We ran DFT-PBEsol on Mg6BeSe3Te4 [R3m] and found that its C33 is 76.64 GPa, its C44 is 10.76 GPa, its νH is 0.351, its longitudinal sound velocity vl (polycrystalline) is 4.038 km/s, its isotropic aggregate VS is 1.933 km/s and its elastic-constant Debye temperature TD is 211.8 K.
We ran DFT (r2SCAN) on Ti4NiZn [P4/mmm] and found that its enthalpy of formation is -0.25 eV/atom.
When VIr3 [Pm-3m] (-1.5% uniaxial strain along [001]) is calculated with DFT-PBEsol, the DOS near EF (about ±0.2 eV) is 0.558 states/eV per atom, the Fermi-surface average of vF is 4.751 10⁵ m/s, the strain energy Es is 4.261 meV/atom and the tension-positive uniaxial stress is -6.704 GPa.
We ran hybrid DFT (HSE06) on B1 ZrC ((110) biaxial strain, ε = +3%) and found that its calculated bandgap energy is 0.00 eV.
We ran PET-MAD-S 1.6 (machine-learned potential) on Sr2MgCu [Cmmm, No. 65] and found that its highest phonon frequency at q = 0 for the cell used in the calculation is 169.0 cm-1.
When ZnHgTe2 [P-4m2, No. 115] is calculated with DFT (r2SCAN), the mass density is 6.793 g cm⁻³, the mean nearest-neighbor separation is 2.707 Å, the unit cell dimension a is 4.471 Å, the lattice parameter c is 6.374 Å and the average of the 4 shortest interatomic distances from the Zn site is 2.667 Å.
When Hf2FePd9 [P-3m1, No. 164] is calculated with DFT-PBEsol (remark: not the ground state), the enthalpy of formation is -0.62 eV/atom.
When VTiSn2C4 [P3m1] (on the lattice of HfTiSn2C4) is calculated with PET-OMat-S (machine-learned potential), the lowest zone-center optical phonon frequency (negative if imaginary) is 54.85 cm-1.
We ran HSE06+D3(BJ) on Ti4N4At3Br [Fmm2, No. 42] and found that its atomic volume is 20.0 Å3/atom.
When Pb3CdTeS3 [Pmmm, No. 47] is calculated with DFT (r2SCAN), the enthalpy of formation is -0.56 eV/atom.
We ran DFT (LDA) on SrGe2S3 [P-3m1, No. 164] and found that its atomic volume is 21.3 Å3/atom.
When Lu3AgO6 [P2/m] is calculated with DFT-PBEsol, the enthalpy of formation is -2.68 eV/atom.
When MnFe2Co3 [P4/mmm, No. 123] ((110) biaxial strain, ε = -2.4%) is calculated with MEAM (force field), the strain energy Es is 17.26 meV/atom and the avg. in-plane stress (+ = tension) is -10.48 GPa.
When NH4At [Imm2] (-2% biaxial strain in the (001) plane) is calculated with N12, the strain energy Es is 1.009 meV/atom and the avg. in-plane stress (+ = tension) is -0.373 GPa.
We ran optB88-vdW on La3Y2LuSb3Bi3 [Cm, No. 8] and found that its DOS near EF (about ±0.4 eV) is 0.175 states/eV per atom.
We ran DFT-PBEsol on ScPS [P4/nmm, No. 129] (remark: without LO-TO splitting) and found that its maximum zone-center phonon frequency (no LO-TO splitting) is 328 cm-1.